cubic RhIrScMg (No. 216) by SevenNet-l3i5 (machine-learned potential) → lowest optical phonon frequency at Γ (imaginary shown as negative) 129.2 cm^-1
orthorhombic AlInB$_2$P$_4$ (No. 25) by r2SCAN → lowest optical phonon frequency at Γ (imaginary shown as negative) 92.74 cm^-1, average lattice thermal conductivity at 300 K 32.55 W/(m·K), mean κ$_{lat}$ of the monoisotopic crystal at T = 300 K 33.00 W/(m·K)
B4P3N (Imm2), +3% biaxial strain in the (010) plane, other dimensions held by r²SCAN+rVV10 → lowest optical phonon frequency at Γ (imaginary shown as negative) 100.2 cm^-1
tetragonal CdGeSe$_2$ (No. 123) by r2SCAN → lowest optical phonon frequency at Γ (imaginary shown as negative) -123.7 cm^-1
monoclinic Sn$_2$O$_3$ (No. 12), -1% isotropic strain within the (001) plane by MACE-MPA-0+D3(BJ) (machine-learned potential) → lowest optical phonon frequency at Γ (imaginary shown as negative) 65.01 cm^-1
orthorhombic Sc$_2$Se$_2$Te (No. 71) by PET-OMat-S (machine-learned potential) → lowest optical phonon frequency at Γ (imaginary shown as negative) 40.95 cm^-1
Tl2LiYI6 (Fm-3m) by HSE06 → lowest optical phonon frequency at Γ (imaginary shown as negative) -36.27 cm^-1
triclinic Cd$_2$Zn$_2$Se$_2$TeS (No. 1) by r2SCAN → lowest optical phonon frequency at Γ (imaginary shown as negative) 51.32 cm^-1
rhombohedral AlGaAs$_2$ (No. 166) by r2SCAN → lowest optical phonon frequency at Γ (imaginary shown as negative) 79.66 cm^-1
Sc2RhZn (Fm-3m) by optPBE-vdW → lowest optical phonon frequency at Γ (imaginary shown as negative) 87.98 cm^-1
trigonal Ga$_6$Se$_5$S (No. 156), under uniaxial strain of +1.6% in the [1$\bar{1}$00] direction by HSE06+D3(BJ) → lowest optical phonon frequency at Γ (imaginary shown as negative) 18.83 cm^-1
Ba2ScO3F (P4/nmm) by r2SCAN → lowest optical phonon frequency at Γ (imaginary shown as negative) 45.17 cm^-1